DD-PBE0 on HSE06 geometries run on monoclinic ZrO₂ (space group P2₁/c, monoclinic), defect pair of a Nb atom occupying a Zr lattice site and an O self-interstitial, charge -2, spin 1/2, about C1 symmetry, nucleus: Zr with 8 O at 2.08 to 2.52 Å, 3.39 Å from the atom with the most spin (remark: not checked against measurements) finished: quadrupole coupling eQVzz/h of ⁹¹Zr = 36.5 MHz
PBEsol on HSE06 geometries run on Hf1 O4 Zr1 (space group Pc, monoclinic), defect pair of an Al atom occupying a Hf lattice site and a Ga atom occupying a Hf lattice site, polar orthorhombic phase, Hf and Zr in alternate (001) planes, charge -1, spin 1/2, about C1 symmetry, nucleus: Zr with 7 O at 2.05 to 2.34 Å, 3.5 Å from the atom with the most spin (remark: this charge is never the stable one) finished: quadrupole coupling eQVzz/h of ⁹¹Zr = -25.7 MHz, net spin on the atom (in its Voronoi cell) = 0.000 electrons
r²SCAN on HSE06 geometries run on O4 Si1 Zr1 (space group I4₁/amd, tetragonal), oxygen–silicon divacancy, charge -3, spin 1/2, about Cs symmetry, nucleus: Zr with 7 O at 2.00 to 2.36 Å, 3.71 Å from the atom with the most spin (remark: not checked against measurements; the sign means little, as η is near 1) finished: quadrupole coupling eQVzz/h of ⁹¹Zr = -46.7 MHz